## MoO5Sr2 in I4mm, No. 107, on the lattice of Ba2MoO5
r2SCAN results
remark: doubtful
electron effective mass: 7.93 m_e

## AgCu3Te4Ti in I222, No. 23, -0.8% biaxial strain in the (001) plane
PBEsol results
electron effective mass: 0.80 m_e